First-principles data

| compound | system | theory | remark | result |
|---|---|---|---|---|
| Ga-Zn-O in the amorphous phase (Ga:Zn at. ratio 2:1) | O atom (bonded to 2 Ga and 1 Zn; 2.60 Å from the defect) at an O vacancy holding two H (charge 0; as two H on metals; the missing O was bonded to 2 Ga and 2 Zn; nearest metals Zn at 1.7 Å, Ga at 2.0 Å, Ga at 2.2 Å, Zn at 2.4 Å and Zn at 3.5 Å) | r2SCAN meta-GGA | such values missed their lab check; a learned potential made the glass | ¹⁷O C_Q 5.07 MHz; asymmetry parameter η of the electric field gradient tensor 0.22 |
| amorphous In-Ga-Zn oxide (In:Ga:Zn = 2:3:1) | O atom (bonded to 2 In and 1 Zn; 2.91 Å from the defect) at an O vacancy with one H 2.6 Å away (charge -1; as H on metal; the missing O was bonded to 3 In; the metals nearest to the vacant site are In at 1.5 Å, In at 2.0 Å, In at 2.3 Å, Ga at 3.1 Å and Zn at 3.2 Å) | LAK on r2SCAN geometries | such values missed their lab check; a learned potential made the glass; metals trap two of the electrons, and in HSE06 such forms are almost never as stable as charge +1 | ¹⁷O C_Q 4.78 MHz |
| amorphous phase of In-Ga-Zn-O with 2:2:1 cation stoichiometry | O atom (of a hydroxyl; neighbours In at 2.17 Å (which has 5 O), In at 2.28 Å (6 O); H at 0.970 Å; 0.97 Å from the defect) at interstitial H (charge -1; as a hydroxyl; nearest metals In at 2.6 Å, Ga at 2.7 Å, In at 2.8 Å, Ga at 2.8 Å and In at 2.8 Å) | HSE06 on r2SCAN geometries | such values missed their lab check; a learned potential made the glass; metals trap two of the electrons, and in HSE06 such forms are almost never as stable as charge +1; includes a lasting rearrangement of the glass; the sign means little, as η is near 1 | ¹⁷O C_Q -6.61 MHz; asymmetry parameter η of the electric field gradient tensor 0.95 |
| In-Ga-O in the amorphous phase (In:Ga at. ratio 1:2) | O atom (bonded to 2 In and 2 Ga at 1.96 to 2.16 Å), quenched, defect-free, sample ID 8 | HSE06 on r2SCAN geometries | such values missed their lab check; a learned potential made the glass; the sign means little, as η is near 1 | ¹⁷O C_Q 1.68 MHz |
| In-Zn-O in the amorphous phase (In:Zn at. ratio 1:2) | O atom (bonded to 1 In and 3 Zn; 2.99 Å from the defect) at an O vacancy holding two H (charge 0; as two H on metals; the missing O was bonded to 2 In and 1 Zn; nearest metals Zn at 1.8 Å, In at 1.9 Å, In at 2.4 Å, In at 3.1 Å and Zn at 3.6 Å) | LAK on r2SCAN geometries | such values missed their lab check; a learned potential made the glass | ¹⁷O C_Q 2.68 MHz |
| amorphous phase of In-Ga-Zn-O with 1:4:1 cation stoichiometry | O atom (bonded to 2 In, 1 Ga and 1 Zn at 2.00 to 2.13 Å), quenched, defect-free, sample ID 8 | r2SCAN meta-GGA | such values missed their lab check; a learned potential made the glass | ¹⁷O C_Q 1.62 MHz; asymmetry parameter η of the electric field gradient tensor 0.30 |
| low-density amorphous InGaZnO4 (5.53 g/cm³) | O atom (bonded to 1 In, 1 Ga and 1 Zn; 1.65 Å from the defect) at two interstitial H from a split H2 (charge 0; as one H on metal and a hydroxyl; the metals nearest to either H are Zn at 1.7 Å, Zn at 1.7 Å, Zn at 2.3 Å, Ga at 2.4 Å and Ga at 2.6 Å) | r2SCAN meta-GGA | such values missed their lab check; a learned potential made the glass | ¹⁷O C_Q 4.91 MHz; asymmetry parameter η of the electric field gradient tensor 0.51 |
| amorphous Ga-Zn oxide (Ga:Zn = 1:1) | O atom (bonded to 2 Ga and 1 Zn at 1.83 to 2.06 Å), defect-free, quenched sample 6 | r2SCAN meta-GGA | such values missed their lab check; a learned potential made the glass | ¹⁷O C_Q 5.25 MHz; asymmetry parameter η of the electric field gradient tensor 0.53 |
| amorphous phase of In-Ga-Zn-O with 4:1:1 cation stoichiometry | O atom (bonded to 2 In and 1 Ga; 3.21 Å from the defect) at an O vacancy (charge 0; the missing O was bonded to 4 In; nearest metals In at 2.0 Å, In at 2.1 Å, In at 2.5 Å, In at 2.7 Å and Ga at 3.4 Å) | HSE06 on r2SCAN geometries | such values missed their lab check; a learned potential made the glass | ¹⁷O C_Q 5.51 MHz |
| amorphous Ga-Zn oxide (Ga:Zn = 1:2) | O atom (bonded to 1 Ga and 2 Zn; 3.30 Å from the defect) at an O vacancy (charge +2; the missing O was bonded to 4 Zn; nearest metals Zn at 2.2 Å, Zn at 2.6 Å, Zn at 2.8 Å, Ga at 3.1 Å and Zn at 3.3 Å) | r2SCAN meta-GGA | such values missed their lab check; a learned potential made the glass; includes a lasting rearrangement of the glass | ¹⁷O C_Q 4.33 MHz; asymmetry parameter η of the electric field gradient tensor 0.34 |
| amorphous phase of In-Ga-Zn-O with 1:3:2 cation stoichiometry | O atom (bonded to 1 In, 1 Ga and 2 Zn; 2.78 Å from the defect) at interstitial H (charge -1; as H on metal; nearest metals In at 1.8 Å, In at 2.3 Å, Ga at 2.4 Å, Ga at 2.7 Å and Ga at 3.1 Å) | LAK on r2SCAN geometries | such values missed their lab check; a learned potential made the glass; usually not the lowest form at this charge; includes a lasting rearrangement of the glass; the sign means little, as η is near 1 | ¹⁷O C_Q -3.39 MHz |
| Ga-Zn-O in the amorphous phase (Ga:Zn at. ratio 1:5) | O atom (bonded to 1 Ga and 2 Zn; 3.76 Å from the defect) at an O vacancy (charge +2; the missing O was bonded to 4 Zn; nearest metals Zn at 1.9 Å, Zn at 2.0 Å, Zn at 2.3 Å, Zn at 2.4 Å and Ga at 2.9 Å) | r2SCAN meta-GGA | such values missed their lab check; a learned potential made the glass | ¹⁷O C_Q 3.68 MHz; asymmetry parameter η of the electric field gradient tensor 0.07 |